* interface of InGaP (87.5% In) with GaAs, (001) orientation, at the in-plane lattice constant of GaAs: HSE06 + spin-orbit coupling CBM of the second layer relative to the first layer 0.134 eV, VBM of the first layer relative to the second layer -0.322 eV, computed bandgap of the first layer 1.49 eV, computed bandgap of the second layer 1.30 eV
* Ta2NiBe16(11-20) slab (space group R3m), nonmagnetic calculation: r²SCAN specific surface energy 2.94 J m⁻²